First-principles data

NaAgF6 in R-3m, at 1.5 GPa by GLLB-SC -> theoretical min. direct gap 2.823 eV
CsCl-type InLa in Pm-3m, No. 221 by HSE03 -> N(E) within ~0.2 eV of EF 0.352 states/eV per atom, average Fermi velocity 4.875 10⁵ m/s